Computed values

Compound & Symmetry & System & Method & Result \\
\hline
Sc$_{2}$InAlN$_{4}$ & No. 156 & - & PET-OMAD-S (machine-learned potential) & lowest optical phonon at the zone centre (negative if imaginary) 76.74 cm⁻¹; mean lattice thermal conductivity at 300 K 34.14 W/(m K); lattice thermal conductivity across the c axis at 300 K 41.63 W/(m K); lattice thermal conductivity along the c axis at 300 K 19.16 W/(m K); mean lattice thermal conductivity at 300 K with a single isotope of each element 34.20 W/(m K) \\
VIr$_{2}$Zn & No. 123 & at 8 GPa & HSE06 & lowest optical phonon at the zone centre (negative if imaginary) 83.97 cm⁻¹ \\
Sr$_{6}$AsN & No. 12 & - & CHGNet 0.3.0 (machine-learned potential) & lowest optical phonon at the zone centre (negative if imaginary) 36.65 cm⁻¹ \\
Sr$_{4}$N$_{2}$HBr & No. 166 & - & optB88-vdW & lowest optical phonon at the zone centre (negative if imaginary) 41.56 cm⁻¹ \\
Y$_{2}$Cu$_{3}$Zn & No. 8 & - & MACE-MPA-0 (machine-learned potential) & lowest optical phonon at the zone centre (negative if imaginary) 75.32 cm⁻¹ \\
BaSr$_{3}$O$_{4}$ & No. 221 & (001) in-plane biaxial strain of -1% & rigid-ion Morse (force field) & lowest optical phonon at the zone centre (negative if imaginary) 75.45 cm⁻¹ \\
PtNiGeSi & No. 25 & at 5 GPa & SevenNet-0 (machine-learned potential) & lowest optical phonon at the zone centre (negative if imaginary) 106.3 cm⁻¹ \\
Cd$_{3}$ZnS$_{3}$Se & No. 156 & - & r2SCAN & lowest optical phonon at the zone centre (negative if imaginary) 29.75 cm⁻¹; mean lattice thermal conductivity at 300 K 5.137 W/(m K); lattice thermal conductivity across the c axis at 300 K 5.542 W/(m K); lattice thermal conductivity along the c axis at 300 K 4.327 W/(m K); mean lattice thermal conductivity at 300 K with a single isotope of each element 5.262 W/(m K) \\
AuGeAs$_{2}$ & No. 12 & at 10 GPa & r2SCAN & lowest optical phonon at the zone centre (negative if imaginary) 66.96 cm⁻¹ \\
W$_{2}$VMo & No. 225 & at the lattice parameters of Nb$_{2}$VMo & HSE06 & lowest optical phonon at the zone centre (negative if imaginary) 150.9 cm⁻¹ \\
Hf$_{2}$Ta$_{3}$VC$_{6}$ & No. 156 & - & PET-OMAD-S (machine-learned potential) & lowest optical phonon at the zone centre (negative if imaginary) 75.44 cm⁻¹ \\
Ba2AgAuAs2 & P-6m2 & - & HSE06 & lowest optical phonon at the zone centre (negative if imaginary) 54.87 cm⁻¹ \\
Mg2HfTiO6 & R3 & -0.75% uniaxial strain along [0001] & PBEsol & lowest optical phonon at the zone centre (negative if imaginary) 188.5 cm⁻¹; mean electronic relative permittivity 4.746; long-wavelength refractive index (mean over directions) 2.178; birefringence (extraordinary less ordinary index) -0.058 \\
Sn$_{2}$S$_{5}$ & No. 12 & - & PET-MAD-S 1.6 (machine-learned potential) & lowest optical phonon at the zone centre (negative if imaginary) -321.8 cm⁻¹ \\
Hf$_{10}$PbSi & No. 12 & - & r2SCAN & lowest optical phonon at the zone centre (negative if imaginary) 41.42 cm⁻¹ \\
K$_{3}$Li$_{2}$I$_{5}$ & No. 44 & - & r2SCAN & lowest optical phonon at the zone centre (negative if imaginary) 32.23 cm⁻¹; mean electronic relative permittivity 2.838; long-wavelength refractive index (mean over directions) 1.685 \\